{"compound": "NbO(PO4)", "space_group": "P4/n", "method": "HSE06", "calculated band gap [eV]": 5.03}
{"compound": "Cs3YI6", "space_group": "R-3", "method": "r2SCAN+rVV10", "calculated band gap [eV]": 3.90}
{"compound": "Ba2Ir", "space_group": "I4/mcm", "method": "PBE", "calculated band gap [eV]": 0.00}
{"compound": "Mg2HfCo4Si4", "space_group": "I4/mmm", "method": "PBEsol", "calculated band gap [eV]": 0.00}
{"compound": "Mg2Cu2GaAl", "space_group": "Ama2", "method": "r2SCAN", "calculated band gap [eV]": 0.00}
{"compound": "GaRhF6", "space_group": "R-3", "method": "HSE06", "calculated band gap [eV]": 3.96}
{"compound": "antimonselite (antimony selenide)", "method": "HSE06", "calculated band gap [eV]": 1.40, "measured": "band gap = 1.16 eV (indirect, optical absorption threshold)"}
{"compound": "TlCdBr3", "space_group": "Pnma", "method": "HSE06", "calculated band gap [eV]": 3.58}
{"compound": "CsAs4O6Cl", "space_group": "P6/mmm", "method": "HSE06+D3", "calculated band gap [eV]": 4.80}
{"compound": "PtIn", "space_group": "Pnma", "method": "r2SCAN", "calculated band gap [eV]": 0.00}
{"compound": "PbZnF6", "space_group": "R-3", "method": "HSE06", "calculated band gap [eV]": 4.13}
{"compound": "LiZnVO4 (lithium zinc vanadate)", "space_group": "Pna2_1", "method": "HSE06", "calculated band gap [eV]": 4.91}